{"compound": "zinc-blende ZnS", "space_group": "F-43m", "system": "interstitial F", "method": "HSE06", "closest fluorine–sulfur distance, charge state +1 [angstrom]": 1.69}